Calculated properties

Ga0.9Ti0.1O1.13N0.28/Ge interface
functional: dielectric-dependent PBE0
remark: a learned potential made the glass; this method failed its lab check
theoretical forbidden gap width of the dielectric: 3.961 eV

amorphous Al0.8Ti0.2O1.6 on 4H-SiC
functional: dielectric-dependent PBE0
remark: a learned potential made the glass
theoretical forbidden gap width of the dielectric: 6.310 eV